Computed values

When the reaction Al* + pyridine(g) → Al(py)* (py = pyridine) at a top Al atom (originally bonded to 5 F) on amorphous-phase AlF3 (cell area 1.39 nm²) is calculated with RPBE//r2SCAN+rVV10 (remark: not checked against measurements; one site of one small amorphous model), the reaction energy of the ligand uptake step is -0.41 eV. We ran rev-vdW-DF2//r2SCAN+rVV10 on the reaction Zr* + F* + SiH4(g) → ZrH* + SiH3F(g) at a top Zr atom (originally bonded to 6 F; already out on the surface, 6.4 Å from its lattice site) on fluorinated m-ZrO2(-111) with 18.0 F/nm² (rebuilt surface structure, A_cell = 1.33 nm²) (remark: not checked against measurements; includes a rearrangement of the surface; the surface has many rebuilt forms, and lower ones may exist; the surface is metastable, as it has a lower form) and found that its reaction energy of the ligand uptake step is 1.20 eV. We ran RPBE//r2SCAN+rVV10 on the reaction Zr(CH3)3* + F* + CH4(g) → Zr(CH3)4* + HF(g) at a top Zr atom (originally bonded to 6 F) on amorphous ZrF4 (1.39 nm² cell) (remark: not checked against measurements; one site of one small amorphous model) and found that its reaction energy of the ligand uptake step is 3.06 eV.